Simulation summary

DFT-r2SCAN gives NbRu2Zn [P4/mmm, #123] a reflectivity (450 nm) of 57 %, a reflectivity (550 nm) of 56 %, a reflectivity (633 nm) of 53 % and a reflectivity (650 nm) of 52 %.
DFT-r2SCAN gives Mg2Ag9In [P4/mmm] a Re εr at 633 nm wavelength of -15 and an imaginary part of the dielectric function at 633 nm of 3.9.
DFT-r2SCAN gives Y3Cu4Ge4 [Immm, #71] a color coordinate L* of 73, a colour parameter a* of 3, a CIELAB b* of -2 and a C* of 3.
DFT-r2SCAN predicts that BaAuZnSn2 [I-4m2, #119] has an ε″ (interband, 3 eV) of 15 and an ε″ (interband, 5 eV) of 5.6.
DFT-r2SCAN gives Rh3Zn2Ge2 [R-3m, #166] a DOS(EF) of 0.47 per eV per atom.
r2SCAN+U+rVV10 predicts that IrVI6 [P-31m, #162] has a V spin moment magnitude (with SOC) of 2.00 μB.
r2SCAN+rVV10 gives Ra2US6 [P4_2/nmc, #137] an avg. Bader charge (Ra) of 1.54 e, an avg. Bader charge (U) of 2.10 e and an avg. Bader charge (S) of -0.86 e.
r2SCAN+rVV10 gives CaAg2PuCl8 [P2/m] a net magnetization of 0.00 μB/atom.